First-principles data

HSE06+D3(BJ) run on C12H4Cl4S4 (P21/c), at 1 GPa (remark: doubtful) finished: hole effective mass (harmonic mean over directions) = 4.268 m_e
rev-vdW-DF2 run on ordered In₀.₁₂₅Ga₀.₈₇₅Se₀.₈₇₅S₀.₁₂₅ (#156), at 3 GPa finished: volume per atom = 23.2 Å3/atom